{"formula": "Rb + Pb system (two neutral atoms in free space)", "case": "lowest-energy state found, with respect to the isolated atoms", "xc": "scalar-relativistic CCSD(T)", "remark": "not checked against measurements", "interatomic potential at 1 Å [eV]": 280.6}
{"formula": "ScSi", "sg": "Cmcm", "case": "(131) surface, outer planes as cut: Sc/Si/Si/Sc at depths of 0.0/0.3/0.4/0.7 Å, axes: 4.0 × 9.9 × 3.7 Å", "xc": "r²SCAN+rVV10//rev-vdW-DF2", "remark": "not checked against measurements", "surface energy γ [J m⁻²]": 1.72}